Computed values

- aqueous cleavage of the Ge-O bond of Ge(OH)3-OH by H2O2 (keeping its O-O bond), 3 additional explicit H₂O, etchant at 1 mol L⁻¹, associative reaction path: ωB97M-V/SMD//B3LYP-D4 (remark: this method missed its lab check) electronic energy of the product complex relative to the separated reactants -33.3 kJ/mol
- F-terminated m-ZrO₂(-111) (18.0 F nm⁻²), reaction Zr* + 4 F* + 2 HBr(g) → Zr vacancy + ZrF2Br2(g) + 2 HF(g) at a top Zr atom (originally bonded to already come out onto the surface, 6.4 Å from its site, and has 6 F), rebuilt surface, 1.33 nm² simulation cell: r2SCAN+rVV10 (remark: this method missed its lab check on which materials etch; the surface has many rebuilt forms, and lower ones may exist; the surface is metastable, as it has a lower form) overall reaction energy per atom removed 2.89 eV
- isolated neutral Ne–Mn atom pair, lowest-energy state found, classical scattering from the repulsive branch, as a function of c.m. collision energy: scalar-relativistic MP2 (remark: not checked against measurements) momentum-transfer cross section (at 100 eV) 2.59 Å², momentum-transfer cross section (at 300 eV) 1.38 Å², momentum-transfer cross section (at 1000 eV) 0.656 Å², momentum-transfer cross section (at 3000 eV) 0.296 Å²
- unsupported (001) nanosheet comprising 6 cationic layers of orthorhombic Pca21-HfO₂, polar direction c, 26 Å² surface cell with 1 H⁺ attached to the negative face and 1 Cl⁻ to the positive face: r2SCAN+rVV10 (remark: not checked against measurements) surface energy (mean of both faces, relative to the crystal and free HCl at 0 K) 1.5 J/m2, energy relative to the bulk monoclinic (P21/c) phase and free HCl at 0 K 441.4 meV per cation, energy of the crystal that it was cut from relative to the bulk monoclinic (P21/c) phase 44.8 meV per cation